formula & symmetry & functional & reflectance (450 nm) [%] & reflectance (550 nm) [%] & reflectance (633 nm) [%] & reflectance (650 nm) [%] \\
\hline
RhPd$_{2}$Al$_{3}$ & P4/mmm, tetragonal & DFT (r2SCAN) & 26 & 47 & 62 & 64 \\
PdIn6Bi2 & P-62m & r2SCAN+rVV10 & 76 & 78 & 75 & 75 \\
GdYO$_{2}$ & R$\bar{3}$m, rhombohedral & DFT (r2SCAN) & 39 & 42 & 47 & 47 \\
MgPd$_{5}$Si$_{2}$ & Immm, orthorhombic & DFT (r2SCAN) & 57 & 57 & 57 & 58 \\
HfBi & Cmcm, orthorhombic & DFT (r2SCAN) & 47 & 50 & 52 & 52 \\
SrMnGaP & P4/nmm, tetragonal & r2SCAN+rVV10 & 37 & 37 & 50 & 53 \\
Nb$_{6}$NiC$_{4}$ & Cmcm, orthorhombic & DFT (r2SCAN) & 47 & 52 & 54 & 55 \\
Sc$_{2}$Mg$_{2}$CuAgAu$_{2}$ & P$\bar{4}$m2, tetragonal & DFT (r2SCAN) & 39 & 48 & 59 & 63 \\
Mo2Ni5Pt2 & C2/m & DFT (r2SCAN) & 67 & 69 & 68 & 67 \\
Y$_{3}$Pd$_{2}$Ag & P4/mmm, tetragonal & DFT (r2SCAN) & 32 & 44 & 60 & 61 \\
Ba$_{2}$PdZn$_{5}$ & Cmcm, orthorhombic & DFT (r2SCAN) & 59 & 66 & 66 & 66 \\
KBi$_{2}$Cl$_{8}$ & Cmmm, orthorhombic & r2SCAN+rVV10 & 15 & 11 & 10 & 10 \\
Ba$_{2}$PdPt$_{4}$Sn$_{3}$ & P$\bar{4}$m2, tetragonal & DFT (r2SCAN) & 42 & 56 & 52 & 51 \\
SrCaRuO$_{4}$ & I4mm, tetragonal & DFT (r2SCAN) & 18 & 20 & 13 & 13 \\
Au3Sn4 & C2/m & DFT (r2SCAN) & 73 & 73 & 76 & 76 \\
Mg$_{3}$Ir$_{3}$Ga$_{2}$B & P$\bar{6}$2m, hexagonal & DFT (r2SCAN) & 49 & 48 & 44 & 44 \\
TmPt$_{2}$Si & Pnma, orthorhombic & DFT (r2SCAN) & 48 & 49 & 50 & 50 \\
MgRhPt & Imma, orthorhombic & DFT (r2SCAN) & 65 & 66 & 68 & 69 \\
AgPb$_{2}$Cl$_{6}$ & P4$_{2}$/mnm, tetragonal & r2SCAN+rVV10 & 9 & 9 & 9 & 9 \\
Ba$_{2}$Zn$_{3}$Ge & Fmmm, orthorhombic & DFT (r2SCAN) & 38 & 45 & 54 & 54 \\
TiCoRuGe & F$\bar{4}$3m, cubic & DFT (r2SCAN) & 55 & 49 & 42 & 43 \\
Y8CP3Se3 & R-3m & DFT (r2SCAN) & 28 & 23 & 19 & 19 \\
Ba$_{2}$Pd$_{3}$Zn & Pmm2, orthorhombic & DFT (r2SCAN) & 44 & 43 & 43 & 43 \\
ScTiCoRh & P4mm & DFT (r2SCAN) & 49 & 46 & 46 & 46 \\